Simulation summary

1. elementary step CCHC(CC)CHCHCC* + * → CCHCCHCHCC* + C2* on Ru(0001): optB88-vdW//rev-vdW-DF2 (remark: not checked against measurements) reaction energy for separately adsorbed reactants and products 0.16 eV
2. ferroelectric orthorhombic (Pca2_1) ZrO2(001) sandwiched between short-circuited Ni-terminated NiSi2(001) electrodes, 8 cation planes thick, fluorite-type NiSi2 strained to fit the film, abrupt single-domain model, polarization counted from cubic fluorite: r²SCAN+rVV10 (remark: not checked against measurements; the electrode is strained by up to 5.8%) out-of-plane E-field in the film (negative if depolarizing) 0.8 MV/cm
3. gaseous Mo(iPrCp)2, name: bis(isopropylcyclopentadienyl)molybdenum: ωB97X-D3(BJ) shortest central atom–ligand distance d(Mo–C) 2.238 Å, maximum Mo–C distance (central atom to ligand) 2.351 Å, iPrCp-Mo-iPrCp angle 176 degrees
4. clean Ru(0001) vs. SiOCH modelled as methylated a-SiO2 with 2.8 Si-CH3/nm² and 1.4 OH/nm², initial uptake of bis(ethylcyclopentadienyl)ruthenium after the inhibitor N,N-dimethylaniline (100 Pa; a full layer wherever it stays), precursor at 10 Pa: transition-state theory on r²SCAN+rVV10 (no better than guessing on published processes) (remark: this method missed its lab check on sticking probabilities; first steps on ideal surfaces, not a film's selectivity; one patch of a glass that a learned potential made; the slab may have a lower form; this approach missed its lab check on selectivity; uptake on Ru(0001) is rough; uptake on SiOCH may be too high) log10 of the Ru(0001)/SiOCH uptake rate ratio at 250 °C 8.4, log10 of the Ru(0001)/SiOCH uptake rate ratio at 350 °C 6.2
5. amorphous-phase Si2N2O, reaction Si-N + H2 → Si-H + H-N of one molecule with one Si-N bond, mean over 3 typical bonds: PBE0-D3(BJ) on r²SCAN+rVV10 geometries (remark: the same calculation in r2SCAN+rVV10 missed its lab check on reaction energies; a learned potential made the glass; at some sites the attacked bond doesn't fully break) E(product) − E(empty glass) − E(free molecule) 1.68 eV
6. benzotriazole adsorbed on bare Mo(110), coverage 0.89 per nm², intact: vdW-DF2 shortest bond from adsorbate N to surface Mo 2.24 Å
7. pair of neutral Rb and Nb atoms in vacuum, lowest electronic state found, spin-unrestricted: scalar-relativistic r²SCAN number of spin-up minus spin-down electrons with the atoms 0.7 Å apart 2, number of spin-up minus spin-down electrons with the atoms 0.8 Å apart 2, number of spin-up minus spin-down electrons with the atoms 0.9 Å apart 2, number of spin-up minus spin-down electrons with the atoms 1 Å apart 2, number of spin-up minus spin-down electrons with the atoms 1.1 Å apart 0.00, number of spin-up minus spin-down electrons with the atoms 1.2 Å apart 0.00
8. reactant complex of the gas-phase abstraction Cu(iPr-amd) + CH3 → Cu(CH3CH(CH3)NC(CH3)NC(CH3)CH3) + CH4, doublet; iPr-amd: N,N'-diisopropylacetamidinate: PW6B95-D3(BJ)//ωB97X-D3(BJ) (remark: not checked against measurements) ΔH(298 K) relative to separated reactants -113.2 kJ mol⁻¹
9. gas-phase dissociative ionization e⁻ + InMe(vinyl) → In(vinyl)⁺ + CH3 + 2 e⁻: CCSD(T)//ωB97X-D3(BJ) (remark: not checked against measurements) reaction threshold energy from thermochemistry at 0 K 8.57 eV
10. one Sn atom on freestanding graphene containing a 55-77 Stone-Wales defect, where it lands: r²SCAN+rVV10 QTAIM charge of Sn 0.77 e, Sn magnetic moment (Hirshfeld) 0.00 Bohr magnetons, spin moment of the whole cell (N↑ − N↓) 0 Bohr magnetons, shortest tin–carbon distance 2.29 Å
11. removal of one hydrogen atom from an isolated SiH3(NH2) molecule to leave SiH2(NH2): CCSD(T)//ωB97X-D3(BJ) (remark: not checked against measurements) bond strength (BDE, 0 K) 3.86 eV
12. cubic RuGa in Pm-3m, γ-line for a rigid shift of 1/2[11-1] on the (112) plane: RPBE on r²SCAN geometries (remark: not checked against measurements) γ_usf with in-plane atomic positions held fixed and relaxation along the plane normal 789 mJ/m², generalized stacking fault energy (GSFE) at the end of the slip path, relaxed only normal to the fault plane 788 mJ/m²
13. a-In-Ga-Zn-O (In:Ga:Zn = 10:1:1) containing an H_i defect, charge -1, as a hydroxyl whose O is bonded to In at 2.12 Å, In at 2.12 Å, with the next O 1.69 Å from H: r²SCAN (remark: a learned potential made the glass; this method's wavenumbers just missed their lab check) ω(O-H), harmonic stretch 3142 cm^-1, O-H bond length 0.992 Å, Bader atomic charge of H 0.61 e
14. Si-H scission by HF2⁻ (aq., Si(OSiH3)2(SiH3)-H cluster for native Si oxide), 3 further explicit waters, etchant at 1 mol/L, an alternative to the lowest path found, associative path: r²SCAN-D4/SMD//B3LYP-D4 (remark: this method missed its lab check; rough, as a constrained structure stands in for a saddle) Δ‡G at 25 °C (greatest increase from the reactants or any preceding local minimum) 100.2 kJ mol⁻¹
15. a-In–Ga–Zn–O with cation ratio In:Ga:Zn = 3:1:2, In atom (bonded to 5 O; 3.20 Å from the defect) at interstitial H (charge -1; as a hydroxyl; nearest metals In at 2.4 Å, In at 2.5 Å, Ga at 2.6 Å, Zn at 2.7 Å and Zn at 2.8 Å): r²SCAN (remark: not checked against measurements; a learned potential made the glass; metals trap two of the electrons, and in HSE06 such forms are almost never as stable as charge +1; without the cell's charged background, about 0.2 eV higher per unit of positive charge; with the core hole its sign may differ) In 1s XPS binding energy shift (initial-state approximation) referenced to the mean of all In sites in the defect-free film 0.43 eV, initial-state In 1s core-level binding energy shift relative to the same atom in the defect-free structure 0.04 eV
16. reaction Al(acac)(CH3)* → Al(acac)* + CH3* on Al/Ni-terminated NiAl(110), acac: acetylacetonate: r²SCAN+rVV10//rev-vdW-DF2 (remark: this method puts whole depositions too far uphill) reaction energy for separately adsorbed reactants and products 0.43 eV
17. amorphous InGaZnO4 of low density (5.24 g/cm³), O atom (bonded to 3 Ga; 3.76 Å from the defect) at an O vacancy holding one H (charge +1; as H on metal; the missing O was bonded to 1 Ga and 2 Zn; nearest metals Ga at 1.6 Å, Zn at 2.0 Å, Zn at 2.1 Å, Zn at 3.4 Å and Ga at 3.6 Å): r²SCAN (remark: not checked against measurements; a learned potential made the glass; without the cell's charged background, about 0.2 eV higher per unit of positive charge; with the core hole its sign may differ) O 1s XPS binding energy shift (initial-state approximation) referenced to the mean of all O sites in the defect-free film 0.05 eV, initial-state O 1s core-level binding energy shift relative to the same atom in the defect-free structure 0.11 eV
18. the gas-phase reaction Si(OtBu)4 + NH3 → Si(NH2)(OtBu)3 + tBuOH: ωB97M(2)//PBE0-D3(BJ) (remark: not checked against measurements; the barrier from the reactants' complex may be much higher) one-step enthalpic barrier at 298 K, measured from the isolated reactants 167.2 kJ mol⁻¹
19. gaseous ZrHCl⁻, doublet, anion of: chlorohydridozirconium: ωB97X-D3(BJ) Zr Hirshfeld charge -0.33 e, H Hirshfeld charge -0.28 e, Cl Hirshfeld charge -0.39 e, Hirshfeld ρ_s(Zr) 0.99, Hirshfeld ρ_s(H) 0.00, Hirshfeld ρ_s(Cl) 0.01
20. low quartz (silicon dioxide), B_i migration, path: the lowest for long-range travel along one line, charge +3: r²SCAN (remark: a rival form or path lies close; not checked against measurements) activation volume for migration (positive when the barrier increases with pressure) -4.7 Å3, biaxial strain sensitivity of the activation energy for migration, (001) plane, tension positive 19 meV/%, (∂E_m/∂ε)_min over orientations, uniaxial stress along [100], tension positive -15 meV/%, largest (most positive) strain coefficient of the migration energy among orientations, under uniaxial tension along [100] 22 meV/%
21. Al at the coincidence interface of Ru(0001) with Al-terminated α-Al2O3(0001), substituting for Ru 1.0 Å from the interface plane, one solute atom per 0.76 nm², matched at 3:1 surface cells, rotated by 30°, Al2O3 strained by -1.6% and -1.6%: r²SCAN (remark: not checked against measurements; an idealized interface, with no sites tried inside the Al2O3; the cell's two interfaces act on each other across the thin layer) ΔE_seg (bulk Ru substitutional reference, negative = exothermic segregation) -0.67 eV
22. Ag replacing Ni at a (110) twin boundary in NiSi (MnP-type), 2.94 solute atoms per nm²: r²SCAN min. Ag-Si interatomic distance, d_min 2.45 Å, min. Ag-Ni interatomic distance, d_min 2.66 Å, Bader charge q_B of the Ag impurity -0.32 e, grain boundary expansion relative to the clean boundary, measured along the boundary normal 0.21 Å
23. gaseous GaEt3(NH2Me): PBE0-D3(BJ) central-atom-to-ligand Ga-C distance 1.993 Å, central-atom-to-ligand Ga-N distance 2.164 Å, IAO charge on the central Ga 0.77 e, atoms-in-molecules (AIM) charge of the central Ga atom 1.34 e
24. polar orthorhombic (Pca21) ZrO2 with Si on 6.25% of the cation sites, with the dopants filling adjacent cation planes in turn, normal to the polar phase's c axis, stress-free, Zr30Si2O64 cell: r²SCAN average low-frequency dielectric constant at constant strain 27.5, κ along the long axis a (static, fixed strain) 20.9, ε_22(0), electronic plus ionic, at fixed strain 29.5, ε_cc(0) at fixed strain, c being the polar axis 32.0